Computed values

CsCl-type plutonium selenide; vdW-DF-cx+SOC; net magnetization: 2.75 μB/atom
ZrMoWO8 (space group Cm), -1.5% uniaxial strain along [010]; G0W0+BSE; binding energy of the lowest Q = 0 exciton: 0.840 eV; n(589 nm) with excitonic effects: 2.028
MoVS₄ (space group R3m, rhombohedral); TASK; maximum site-projected spin moment: 1.198 μB
xenon(IV) fluoride (XeF₄) (space group I4/m, tetragonal); r²SCAN+D3(BJ) (remark: without LO-TO splitting); ω_max(Γ): 534 cm⁻¹
MnCo₃Pt₂Ni₂ (space group P-4m2, tetragonal), at a pressure of 12 GPa; MS-B86bl; electronic density of states near the Fermi level (within about 0.2 eV): 0.536 states/eV per atom; spin polarization near the Fermi level: -30.14 %; maximum site-projected spin moment: 3.554 μB
CuHg₂ScSe₄ (space group Cm, monoclinic); r²SCAN; cell volume per atom: 26.7 Å³ per atom
SrAs₂Se₃S (space group P1, triclinic), ordering with P1 symmetry, 59% of pairs unlike; SCAN; calculated bandgap energy: 1.29 eV
Ti3NbRu2 (space group P4/mmm); GGA-PBEsol; single-crystal elastic constant C33: 276.3 GPa; single-crystal elastic constant C44: 84.77 GPa; ν (Hill average): 0.307; longitudinal sound velocity vl (polycrystalline): 6.181 km/s; speed of sound (shear waves, polycrystal): 3.260 km/s; θD from elastic constants: 439.8 K
PbS2O8 (space group C2/m); TASK (remark: doubtful); hole effective mass (harmonic mean over directions): 5.200 m₀
Hf₄Pd₅In (space group P4/mmm, tetragonal); r²SCAN-L (remark: doubtful: it includes the strain energy of another functional's geometry); heat of formation: -0.57 eV per atom
ZrGeSiN4 (space group Imma), +1% biaxial strain in the (001) plane; TASK; calculated smallest valence-to-conduction band gap at the same k-point: 1.442 eV
HfSn₂SSe₅ (space group P3m1, trigonal), under uniaxial strain of -1.5% in the [1-100] direction; rev-vdW-DF2; cell volume per atom: 25.3 Å³ per atom
Pt₂Ni₃In₄ (space group P3m1, trigonal); GGA-PBEsol; cell volume per atom: 17.2 Å³ per atom
Nb2V2C3 (space group C2/m); MACE-MPA-0 (machine-learned potential); lowest zone-centre optic mode frequency (negative when imaginary): 174.4 cm⁻¹
Fe₃Sn₄ (space group C2/m, monoclinic), at a pressure of 4.5 GPa; PET-OMat-S (machine-learned potential); cell volume per atom: 17.9 Å³ per atom
Sb₃P₅O₁₄ (space group P-1, triclinic); GGA-PBEsol; heat of formation: -1.52 eV per atom